Relaxed structures from a DFT study of Si on Ga's site at the perfect screw dislocation in GaAs (F-43m)

They can include metastable forms and reference structures, such as a clean host or a free molecule. Learned potentials proposed many of the starting structures, and made any amorphous part.

The defect in the dipole's cell (As288Ga287Si, charge +1), relaxed in r2SCAN:
576
Lattice="21.2493 -19.6576 2.0034 20.655 19.6576 -2.0062 0 0 16.0337" pbc="T T T"
Ga 30.11 10.234 -0.974
As 27.777 9.466 -0.758
Ga 13.843 6.89 -0.676
As 13.86 9.344 -0.734
As 25.467 6.18 -0.564
Ga 16.168 10.199 -0.616
As 16.143 12.643 -0.561
Ga 25.446 13.567 -0.595
As 18.505 6.113 -0.51
Ga 20.807 6.944 -0.463
As 20.78 9.438 -0.481
Ga 23.137 10.281 -0.546
As 23.122 12.728 -0.514
Ga 18.45 13.46 -0.495
Ga 18.538 3.655 -0.359
As 18.447 15.912 -0.314
Ga 20.742 16.782 -0.298
Ga 40.733 0.4 0.025
As 20.664 19.229 -0.031
Ga 5.794 0.486 0.11
Ga 29.991 0.557 0.3
As 25.697 -3.655 0.387
Ga 14.125 -2.957 0.382
As 5.692 2.924 0.384
Ga 35.981 3.605 0.431
Ga 28.01 -2.808 0.471
As 33.672 2.734 0.603
Ga 8.007 3.698 0.62
As 11.855 -3.883 0.692
As 8.012 6.164 0.734
As 30.401 -6.945 0.839
Ga 11.815 -6.298 0.772
Ga 31.288 6.955 0.904
As 10.34 9.402 0.984
As 31.291 9.413 0.981
As 9.462 -6.968 1.118
Ga 10.332 6.941 1.063
Ga 32.704 -6.141 1.2
As 28.941 6.255 1.217
Ga 12.667 10.179 1.21
As 32.692 -3.658 1.294
As 12.735 2.792 1.331
Ga 28.951 3.832 1.294
Ga 26.632 10.285 1.29
As 15.03 6.107 1.377
Ga 24.313 6.992 1.449
As 17.381 9.4 1.433
As 24.308 9.45 1.421
As 26.622 12.745 1.363
Ga 14.968 13.459 1.43
Ga 7.047 -2.764 1.526
Ga 15.04 3.638 1.522
As 22 6.147 1.528
Ga 17.356 6.904 1.479
Si 19.638 10.22 1.477
As 19.626 12.615 1.521
Ga 21.962 13.5 1.521
As 4.743 -3.636 1.583
Ga 35.024 -2.922 1.583
As 26.662 2.907 1.579
As 10.716 -0.564 1.658
As 19.71 2.845 1.683
Ga 22.013 3.684 1.669
As 21.889 15.952 1.68
As 34.887 -0.48 1.904
Ga 12.951 0.372 1.918
Ga 26.604 0.437 1.899
As 17.503 -0.457 2.025
As 24.337 -0.396 1.984
Ga 2.287 0.437 2.002
Ga 19.796 0.395 1.971
Ga 37.215 0.371 2.006
As 6.96 -0.33 2.094
As 20.009 -16.81 2.292
Ga 22.312 -15.954 2.307
As 22.195 -3.694 2.288
Ga 17.571 -2.909 2.275
Ga 24.495 -2.837 2.326
As 22.286 -13.501 2.444
As 19.922 -6.991 2.442
Ga 22.231 -6.147 2.446
As 15.27 -3.755 2.403
As 37.17 2.811 2.387
Ga 4.536 3.73 2.406
Ga 17.626 -12.747 2.491
Ga 24.597 -12.662 2.517
As 17.62 -10.289 2.542
As 24.595 -10.204 2.547
Ga 19.933 -9.447 2.491
Ga 15.282 -6.209 2.538
As 15.31 -13.588 2.59
As 26.909 -6.904 2.606
As 29.264 -3.625 2.611
Ga 10.618 -2.911 2.611
Ga 26.907 -9.359 2.68
As 9.179 3.015 2.722
Ga 32.475 3.637 2.742
Ga 12.968 -9.478 2.758
As 12.971 -7.029 2.773
Ga 29.238 -6.095 2.785
As 32.476 6.102 2.835
Ga 30.025 0.607 2.906
Ga 30.115 10.25 3.039
Ga 9.079 0.609 3.068
As 11.527 6.11 3.136
As 33.914 -7.029 3.2
Ga 8.298 -6.096 3.187
Ga 11.528 3.641 3.231
As 30.126 3.011 3.253
Ga 13.844 6.917 3.34
Ga 27.784 7.011 3.276
As 13.851 9.38 3.258
As 27.784 9.466 3.271
As 8.319 -3.626 3.361
Ga 31.559 -2.909 3.361
As 20.781 9.435 3.433
Ga 16.162 10.209 3.436
Ga 23.137 10.274 3.419
Ga 25.443 13.557 3.408
As 18.498 6.103 3.513
As 25.469 6.188 3.45
Ga 20.801 6.94 3.499
As 16.133 12.655 3.451
As 23.122 12.718 3.507
As 36.216 -3.749 3.569
Ga 3.543 -2.842 3.647
As 16.216 2.807 3.587
Ga 25.489 3.731 3.567
Ga 18.441 13.467 3.56
Ga 38.517 -2.908 3.697
As 23.185 2.889 3.692
Ga 18.527 3.641 3.653
As 18.431 15.924 3.678
Ga 20.728 16.789 3.72
As 38.456 -0.458 3.947
As 27.907 -0.332 3.879
As 3.384 -0.402 3.989
As 20.959 -0.426 4
Ga 16.264 0.366 3.968
Ga 23.236 0.437 3.972
Ga 40.748 0.401 4
As 20.636 19.236 3.992
As 13.937 -0.485 4.069
Ga 5.654 0.436 4.074
Ga 33.895 0.371 4.056
As 23.483 -16.773 4.286
Ga 18.827 -16.001 4.327
As 18.737 -3.73 4.294
Ga 21.036 -2.876 4.264
As 31.662 -0.566 4.315
Ga 18.762 -6.184 4.44
As 25.688 -3.638 4.392
Ga 14.08 -2.93 4.389
Ga 27.989 -2.767 4.447
As 5.71 2.905 4.393
As 18.802 -13.545 4.473
As 25.764 -13.474 4.528
Ga 21.114 -12.7 4.457
As 21.106 -10.243 4.498
Ga 23.42 -9.401 4.534
As 16.454 -7.025 4.528
As 23.41 -6.943 4.475
Ga 35.984 3.631 4.456
Ga 14.146 -12.765 4.641
Ga 16.458 -9.479 4.563
Ga 25.724 -6.098 4.565
As 33.679 2.785 4.643
Ga 28.077 -12.653 4.699
As 14.145 -10.313 4.712
As 28.079 -10.201 4.706
As 11.746 -3.663 4.678
Ga 7.999 3.832 4.68
Ga 11.763 -6.148 4.773
As 7.99 6.255 4.757
Ga 30.404 -9.421 4.936
As 30.409 -6.966 4.853
Ga 31.282 6.939 4.905
As 10.348 9.413 4.99
As 31.287 9.4 4.985
As 9.453 -6.945 5.136
Ga 10.336 6.955 5.07
Ga 32.758 -6.293 5.201
As 28.96 6.163 5.239
As 32.801 -3.88 5.28
Ga 12.675 10.187 5.25
Ga 26.595 10.293 5.292
As 12.72 2.732 5.369
Ga 28.955 3.697 5.353
As 15.009 6.069 5.382
As 17.316 9.369 5.441
As 24.271 9.451 5.423
As 26.602 12.743 5.377
Ga 7.068 -2.807 5.499
Ga 15.026 3.602 5.54
As 21.977 6.175 5.525
Ga 17.32 6.907 5.493
Ga 24.294 6.994 5.456
Ga 19.609 10.235 5.487
As 19.634 12.682 5.54
Ga 14.97 13.454 5.462
Ga 21.948 13.529 5.536
As 4.75 -3.652 5.584
Ga 35.067 -2.951 5.592
As 26.639 2.925 5.59
Ga 9.043 0.555 5.672
As 19.708 2.848 5.689
Ga 22.006 3.71 5.664
As 21.915 15.98 5.683
As 35.137 -0.504 5.933
Ga 19.779 0.396 5.948
Ga 26.74 0.485 5.862
As 17.497 -0.463 5.971
As 6.834 -0.389 6.024
As 24.436 -0.378 5.989
Ga 2.278 0.437 6.048
Ga 37.38 0.375 6.018
Ga 12.852 0.325 6.133
As 20.009 -16.811 6.294
Ga 22.311 -15.961 6.309
As 22.209 -3.683 6.304
Ga 17.561 -2.913 6.269
Ga 24.51 -2.822 6.343
As 22.288 -13.506 6.45
As 15.262 -3.764 6.384
As 37.197 2.809 6.387
Ga 4.532 3.728 6.387
Ga 17.631 -12.736 6.503
Ga 24.599 -12.664 6.526
Ga 19.938 -9.44 6.503
As 19.928 -6.984 6.456
Ga 15.278 -6.218 6.533
Ga 22.239 -6.14 6.458
As 15.316 -13.57 6.611
As 17.624 -10.279 6.556
As 24.591 -10.209 6.554
As 26.898 -6.927 6.608
As 29.22 -3.651 6.589
Ga 12.961 -9.484 6.732
Ga 26.908 -9.385 6.681
As 12.96 -7.03 6.72
As 9.171 2.868 6.654
Ga 29.216 -6.108 6.782
Ga 10.613 -3.017 6.825
Ga 32.431 3.644 6.785
As 31.645 -0.589 6.906
As 32.458 6.107 6.851
Ga 30.101 10.233 7.042
As 10.697 -0.592 7.083
As 11.507 6.1 7.139
Ga 8.273 -6.106 7.209
Ga 31.557 -3.014 7.165
Ga 11.479 3.637 7.206
Ga 27.769 7.021 7.249
As 33.91 -7.02 7.27
As 30.121 2.874 7.338
Ga 13.835 6.887 7.344
As 13.841 9.341 7.273
As 27.765 9.468 7.258
As 8.273 -3.65 7.402
Ga 16.147 10.183 7.431
Ga 23.12 10.268 7.45
Ga 25.435 13.564 7.425
As 18.508 6.12 7.516
As 25.459 6.186 7.453
Ga 20.814 6.966 7.531
As 20.807 9.423 7.478
As 16.151 12.636 7.459
As 23.117 12.722 7.514
As 36.212 -3.755 7.606
As 16.239 2.812 7.603
Ga 25.477 3.73 7.601
Ga 18.455 13.484 7.554
Ga 38.513 -2.915 7.719
Ga 3.566 -2.821 7.651
As 23.169 2.898 7.692
Ga 18.536 3.665 7.659
As 18.441 15.933 7.694
Ga 20.74 16.789 7.724
Ga 33.799 0.33 7.857
Ga 23.224 0.443 7.941
As 38.453 -0.467 8.016
As 3.488 -0.38 8.002
As 20.932 -0.42 7.992
As 27.782 -0.385 7.965
Ga 16.427 0.375 7.972
Ga 40.732 0.401 8.041
As 20.664 19.235 7.986
As 14.187 -0.508 8.057
Ga 5.793 0.485 8.128
As 23.475 -16.77 8.298
Ga 18.839 -15.991 8.336
As 18.722 -3.723 8.299
Ga 21.023 -2.87 8.267
Ga 29.991 0.558 8.317
Ga 18.752 -6.179 8.448
As 25.697 -3.654 8.406
Ga 14.124 -2.959 8.398
As 5.69 2.923 8.401
Ga 35.98 3.606 8.447
As 18.81 -13.539 8.48
As 25.766 -13.473 8.538
Ga 21.12 -12.698 8.462
As 21.11 -10.243 8.505
Ga 23.422 -9.403 8.544
As 16.44 -7.017 8.538
As 23.411 -6.948 8.485
Ga 28.01 -2.807 8.489
Ga 16.447 -9.474 8.573
Ga 25.724 -6.109 8.573
As 33.671 2.734 8.619
Ga 8.005 3.696 8.637
Ga 14.131 -12.749 8.653
Ga 28.073 -12.631 8.743
As 14.124 -10.286 8.721
As 28.081 -10.182 8.73
As 11.854 -3.885 8.709
Ga 11.813 -6.3 8.789
As 8.01 6.162 8.751
Ga 30.414 -9.409 8.945
As 30.402 -6.945 8.855
Ga 31.283 6.956 8.922
As 10.335 9.4 9.001
As 31.284 9.413 8.999
As 9.46 -6.969 9.136
Ga 10.328 6.939 9.08
Ga 32.706 -6.143 9.218
As 28.935 6.257 9.234
Ga 12.661 10.176 9.227
As 32.694 -3.66 9.311
As 12.726 2.782 9.347
Ga 28.946 3.835 9.312
Ga 26.612 10.284 9.309
As 15.014 6.088 9.392
As 17.322 9.377 9.444
As 24.29 9.458 9.438
As 26.617 12.744 9.38
Ga 14.973 13.455 9.447
Ga 7.046 -2.765 9.543
Ga 15.028 3.629 9.539
As 21.986 6.161 9.543
Ga 17.325 6.919 9.494
Ga 24.298 7.002 9.467
Ga 19.629 10.223 9.494
As 19.627 12.675 9.543
Ga 21.936 13.523 9.54
As 4.743 -3.636 9.602
Ga 35.026 -2.921 9.602
As 26.657 2.912 9.596
As 10.713 -0.569 9.675
As 19.709 2.849 9.699
Ga 22.008 3.703 9.684
As 21.902 15.972 9.698
As 34.888 -0.479 9.92
Ga 12.946 0.366 9.935
Ga 26.602 0.442 9.915
As 17.502 -0.456 10.041
As 24.334 -0.389 10.001
Ga 2.287 0.441 10.02
Ga 19.794 0.4 9.988
Ga 37.216 0.372 10.02
As 6.96 -0.331 10.111
As 20.009 -16.808 10.307
Ga 22.312 -15.953 10.323
As 22.195 -3.692 10.305
Ga 17.57 -2.908 10.292
Ga 24.493 -2.832 10.342
As 15.27 -3.755 10.42
As 37.17 2.812 10.402
Ga 4.537 3.732 10.423
As 22.286 -13.5 10.46
Ga 17.626 -12.746 10.507
Ga 24.598 -12.662 10.533
Ga 19.934 -9.447 10.508
As 19.922 -6.99 10.458
Ga 22.231 -6.146 10.462
As 15.309 -13.587 10.606
As 17.62 -10.288 10.559
As 24.596 -10.204 10.563
As 26.91 -6.904 10.623
Ga 15.281 -6.209 10.555
As 29.265 -3.625 10.628
Ga 10.615 -2.914 10.628
Ga 26.91 -9.36 10.695
As 9.177 3.014 10.739
Ga 12.963 -9.479 10.775
As 12.969 -7.029 10.79
Ga 29.239 -6.095 10.801
Ga 32.474 3.637 10.759
Ga 30.025 0.607 10.923
As 32.475 6.102 10.851
Ga 9.079 0.609 11.084
Ga 30.107 10.25 11.057
As 33.916 -7.031 11.216
Ga 8.292 -6.097 11.204
Ga 11.525 3.639 11.246
As 11.522 6.107 11.153
As 30.125 3.012 11.268
Ga 27.777 7.013 11.295
As 13.829 9.378 11.284
As 27.773 9.469 11.29
As 8.317 -3.628 11.378
Ga 31.561 -2.91 11.377
Ga 13.837 6.916 11.352
Ga 16.142 10.195 11.421
Ga 25.432 13.556 11.423
As 18.501 6.109 11.519
As 25.46 6.194 11.467
Ga 20.808 6.959 11.538
As 20.805 9.416 11.507
Ga 23.118 10.261 11.459
As 16.14 12.649 11.464
As 23.116 12.714 11.514
Ga 18.448 13.492 11.545
As 36.218 -3.751 11.586
As 16.216 2.807 11.602
Ga 25.484 3.737 11.585
Ga 38.518 -2.9 11.714
Ga 3.549 -2.828 11.665
As 23.178 2.9 11.711
Ga 18.525 3.651 11.666
As 18.427 15.942 11.703
Ga 20.728 16.796 11.733
As 27.907 -0.331 11.894
As 38.456 -0.453 11.963
As 3.39 -0.391 12.007
As 20.959 -0.424 12.015
Ga 16.263 0.367 11.984
Ga 23.233 0.445 11.989
Ga 40.749 0.405 12.017
As 20.638 19.242 12.01
As 13.936 -0.485 12.086
Ga 5.658 0.442 12.092
Ga 33.897 0.371 12.073
As 23.483 -16.77 12.303
Ga 18.827 -16 12.343
As 18.737 -3.729 12.31
Ga 21.036 -2.874 12.281
As 31.663 -0.566 12.33
As 25.688 -3.637 12.408
Ga 14.079 -2.93 12.406
As 5.713 2.909 12.411
As 18.802 -13.544 12.489
As 25.764 -13.473 12.545
Ga 21.115 -12.699 12.473
As 21.106 -10.242 12.514
As 16.453 -7.025 12.545
As 23.411 -6.942 12.491
Ga 18.762 -6.183 12.457
Ga 27.989 -2.767 12.463
Ga 35.985 3.629 12.473
Ga 16.457 -9.479 12.58
Ga 23.421 -9.4 12.55
Ga 25.724 -6.097 12.581
Ga 14.145 -12.765 12.657
Ga 28.077 -12.653 12.717
As 14.144 -10.313 12.727
As 28.079 -10.201 12.724
As 11.745 -3.663 12.695
As 33.679 2.785 12.66
Ga 8.001 3.835 12.698
Ga 11.761 -6.148 12.79
As 7.991 6.257 12.775
As 30.409 -6.967 12.87
Ga 31.282 6.938 12.922
Ga 30.404 -9.421 12.954
As 10.346 9.414 13.015
As 31.287 9.399 12.999
Ga 10.336 6.956 13.087
As 9.451 -6.945 13.153
Ga 32.758 -6.295 13.215
As 32.803 -3.881 13.297
As 28.96 6.163 13.253
Ga 12.672 10.187 13.273
Ga 26.596 10.294 13.321
As 12.72 2.733 13.386
Ga 28.955 3.696 13.37
As 15.009 6.07 13.395
As 17.318 9.37 13.438
As 26.602 12.744 13.39
Ga 7.067 -2.807 13.517
Ga 17.32 6.908 13.493
Ga 24.295 6.995 13.481
As 24.273 9.452 13.457
Ga 19.611 10.237 13.496
As 19.634 12.683 13.535
Ga 14.969 13.454 13.46
Ga 21.948 13.53 13.535
As 4.751 -3.651 13.6
Ga 35.07 -2.952 13.607
As 26.638 2.925 13.604
Ga 15.027 3.603 13.553
As 21.977 6.176 13.56
Ga 9.045 0.557 13.69
As 19.708 2.849 13.702
Ga 22.006 3.711 13.694
As 21.916 15.98 13.695
Ga 26.739 0.484 13.878
As 17.497 -0.463 13.988
As 35.138 -0.505 13.95
As 6.836 -0.387 14.041
As 24.436 -0.378 14.004
Ga 19.779 0.396 13.964
Ga 37.382 0.371 14.038
Ga 12.853 0.326 14.149
Ga 2.28 0.442 14.065
As 20.009 -16.808 14.311
Ga 22.312 -15.959 14.326
As 22.209 -3.683 14.32
Ga 17.561 -2.912 14.286
As 15.262 -3.763 14.4
Ga 24.51 -2.823 14.359
As 37.198 2.806 14.406
Ga 4.533 3.731 14.405
As 22.288 -13.505 14.467
Ga 17.631 -12.737 14.519
Ga 24.599 -12.663 14.543
Ga 19.938 -9.44 14.519
As 19.928 -6.984 14.472
Ga 15.278 -6.217 14.55
Ga 22.239 -6.14 14.474
As 15.317 -13.571 14.627
As 17.624 -10.28 14.572
As 24.59 -10.209 14.571
As 26.898 -6.927 14.624
As 29.22 -3.651 14.605
Ga 12.962 -9.484 14.748
Ga 26.908 -9.385 14.698
As 12.96 -7.029 14.736
As 9.175 2.871 14.672
Ga 29.216 -6.108 14.798
Ga 10.614 -3.015 14.842
Ga 32.433 3.643 14.801
As 31.646 -0.589 14.922
As 32.459 6.106 14.866
As 10.698 -0.59 15.101
Ga 8.273 -6.104 15.225
Ga 31.557 -3.014 15.179
Ga 11.484 3.641 15.223
As 11.513 6.104 15.157
As 33.908 -7.02 15.287
Ga 27.776 7.019 15.267
As 8.274 -3.648 15.419
As 30.123 2.872 15.353
As 36.212 -3.756 15.623
As 16.24 2.813 15.618
Ga 25.482 3.724 15.619
Ga 38.514 -2.918 15.742
Ga 3.567 -2.82 15.663
As 23.175 2.888 15.711
Ga 33.8 0.33 15.873
As 38.454 -0.471 16.04
As 3.489 -0.379 16.018
As 20.932 -0.422 16.008
As 27.782 -0.387 15.981
Ga 16.428 0.374 15.989
Ga 23.226 0.434 15.959
As 14.187 -0.506 16.074
As 23.476 -16.767 16.315
As 18.722 -3.723 16.315
Ga 21.023 -2.872 16.284
Ga 18.84 -15.991 16.354
As 18.81 -13.54 16.497
Ga 21.12 -12.698 16.479
As 21.109 -10.244 16.522
As 23.41 -6.948 16.502
Ga 18.752 -6.179 16.464
As 25.766 -13.471 16.556
Ga 16.448 -9.475 16.59
Ga 23.421 -9.403 16.561
As 16.441 -7.018 16.554
Ga 25.724 -6.11 16.589
Ga 14.132 -12.75 16.67
As 14.125 -10.287 16.737
As 28.078 -10.181 16.749
Ga 28.073 -12.63 16.76
Ga 30.41 -9.408 16.965
